First-principles data

When zinc-blende Ge₀.₅Si₀.₅ is calculated with HSE06 hybrid DFT, the lattice thermal conductivity along a at 300 K by the Boltzmann equation in HSE06 is 136.17 W/(m K), the lattice thermal conductivity along b at 300 K by the Boltzmann equation in HSE06 is 136.17 W/(m K), the lattice thermal conductivity along c at 300 K by the Boltzmann equation in HSE06 is 136.17 W/(m K), the free path beyond which half of the heat is carried at 300 K by the Boltzmann equation in HSE06 is 896.0 nm, the mean lattice thermal conductivity with one isotope of each element at 300 K by the Boltzmann equation in HSE06 is 204.05 W/(m K) and the share of the heat-carrying phonons' scattering that is by four-phonon collisions at 300 K by the Boltzmann equation in HSE06 is 11.1 %.